We ran DFT (r2SCAN) on Y2Cu(SO4)2(TeO3)2 (P-1) and found that its distance to the convex hull is 0.0 meV atom⁻¹, its cohesive energy per atom is 4.95 eV atom⁻¹, its theoretical density is 4.65 g/cm^3 and its heat of formation with spin-orbit effects included is -1.979 eV atom⁻¹.
We ran r²SCAN+rVV10 on SiTe2 (P21/c) and found that its distance to the convex hull is 9 meV atom⁻¹, its cohesive energy per atom is 3.35 eV atom⁻¹, its theoretical density is 4.62 g/cm^3 and its heat of formation with spin-orbit effects included is -0.065 eV atom⁻¹. As measured, SiTe2 (phase not stated) has a density of 4.39 g/cm³.
We ran DFT (r2SCAN) on SrMg2O3 (Immm) and found that its distance to the convex hull is 70 meV atom⁻¹, its cohesive energy per atom is 5.19 eV atom⁻¹ and its theoretical density is 4.18 g/cm^3.